Computed values

- HfO₂/SiO₂/Si₀.₇₅Ge₀.₂₅(001) (channel strained to Si), Si dangling bond (backed by two Si and one Ge) (charge -1; 0.1 Å into the Si0.75Ge0.25 from the Si0.75Ge0.25/SiO2 interface at the channel's upper face; nearest its centre are Si at 0.0 Å, Si at 2.4 Å and Si at 2.4 Å) in a stack: PBEsol on HSE06 geometries (remark: atoms' shifts narrowly missed their lab check; one small model of the interface; the alloy is an ordered stand-in) defect-induced initial-state Ge 2p CLS of a single atom at 3.8 Å from the centre of the defect -0.35 eV, defect-induced initial-state Ge 2p CLS of a single atom at 3.9 Å from the centre of the defect -0.35 eV, defect-induced initial-state O 1s CLS of a single atom at 4.0 Å from the centre of the defect -0.29 eV, mean initial-state Si 2p core-electron binding energy shift (ΔCEBE) induced by the defect on 2 atoms lying 4.0 Å from its centre -0.33 eV, defect-induced initial-state Si 2p CLS of a single atom at 4.1 Å from the centre of the defect -0.31 eV, defect-induced initial-state O 1s CLS of a single atom at 4.1 Å from the centre of the defect -0.16 eV